When AlCu (space group No. 166) is calculated with rev-vdW-DF2, the density of states within about 0.2 eV of the Fermi level is 0.311 states/eV per atom. When neutral antisite titanium on the tin sublattice (Ti_{Sn}) (next to 6 S) in TiSnS3Se (space group No. 156) (36-atom cell) is calculated with r2SCAN+D3(BJ)-ATM, the calculated gap between filled and empty levels is 0.000 eV. We ran RPBE on CaF2-type PtAl2 (111) (17.0 Å film) (remark: doubtful: it includes the strain energy of another functional's geometry) and found that its surface energy is 1.1 J/m². When Hf2ZrS3Se3 (space group No. 156) is calculated with PBE+D3(BJ), the elastic constant C13 is 8.98 GPa, the elastic constant C33 is 45.55 GPa, the elastic constant C44 is 13.07 GPa and the Poisson's ratio (Hill average) is 0.212. When Ni3Al4 (space group P-1) is calculated with DFT (PBE), the lattice constant a is 3.883 Å, the lattice constant b is 4.787 Å and the lattice constant c is 6.042 Å. When the (110) face of gallite (CuGaS2) (7.6 Å film) is calculated with PET-MAD-S 1.6 (machine-learned potential), the surface energy is 0.6 J/m². We ran optB88-vdW on CoNiGeSi (001) (space group No. 11) (11.9 Å film) and found that its density of states within about 0.2 eV of the Fermi level is 0.626 states/eV per atom. When a neutral Nb vacancy (12-fold site) in Nb5Se4 (space group I4/m) (27-atom cell) is calculated with LAK, the density of states within about 0.4 eV of the Fermi level is 0.525 states/eV per atom. We ran DFT (r2SCAN) on the neutral niobium vacancy (V_{Nb}) (next to 4 As and 2 P) in TaNb3AsP3 (space group No. 25) (32-atom cell) and found that its mean outward shift of the defect site's first shell of neighbours is -0.049 Å and its largest shift of a host atom is 0.065 Å. We ran DFT (PBE) on TaPO5 (space group No. 129) and found that its bulk modulus is 119 GPa. We ran PBE+D4 on fluorite-type Al2Cu (110) (10.1 Å film) (remark: doubtful: it includes the strain energy of another functional's geometry) and found that its surface energy is 1.6 J/m². We ran DFT (PBE) on Pt3NiS4 (110) (space group No. 47) (6.0 Å film) and found that its electron affinity is 5.4 eV. We ran DFT (r2SCAN) on neutral antisite vanadium on the tungsten sublattice in VWGe2Si2 (space group No. 38) (36-atom cell) and found that its density of states within about 0.4 eV of the Fermi level is 0.341 states/eV per atom. We ran DFT (r2SCAN) on the neutral nitrogen self-interstitial (N_{i}) in YSc3AlN5 (space group No. 160) (30-atom cell) and found that its calculated gap between filled and empty levels is 0.000 eV. When FeCo4 (001) (space group No. 12) (5.3 Å film) is calculated with DFT (PBEsol), the surface energy is 3.0 J/m². When Si2GeC (space group No. 115) is calculated with DFT (PBEsol) (remark: doubtful: the cell and its end members may not have kept one structure), the energy of mixing from SiGe and SiC in the F-43m structure is 406.4 meV/atom. When a two-dimensional (2D) nanosheet of MgSbS3 is calculated with PBE0@PBE, the calculated band gap is 3.1 eV. When a two-dimensional (2D) nanosheet of ordered InSe0.5S0.5 (space group No. 156) (1 layer) is calculated with PBE+D3, the hole mass (harmonic mean over directions) is 3.810 m_e. When the (11-20) surface of TiS (space group P-6m2) (8.0 Å film) is calculated with DFT-LDA, the density of states within about 0.2 eV of the Fermi level is 0.955 states/eV per atom. When a neutral Si vacancy (site 2 of 2) in WMoSi2C4 (space group P3m1) (32-atom cell) is calculated with DFT-LDA, the density of states within about 0.4 eV of the Fermi level is 0.427 states/eV per atom. We ran PBE+U on LiCoF4 (010) (space group No. 14) (9.6 Å film) (remark: not the ground state) and found that its electron affinity is 7.4 eV. We ran DFT (r2SCAN) on the neutral tin vacancy (V_{Sn}) in half-Heusler MgCuSn (24-atom cell) and found that its density of states within about 0.4 eV of the Fermi level is 0.345 states/eV per atom. When ordered Cd0.5Hg0.5S (11-20) (space group No. 156) (4.1 Å film) is calculated with DFT (PBEsol), the surface energy is 0.3 J/m². We ran DFT (PBEsol) on PbSb2O6 (space group No. 162) (remark: doubtful: it includes the strain energy of another functional's geometry) and found that its formation energy is -1.4 eV per atom.